Sn4Si4CGe7 (space group Pm) by rMS-RPBEl -> D(E) averaged from about 0.4 eV below to about 0.4 eV above E_F 0.071 states/eV per atom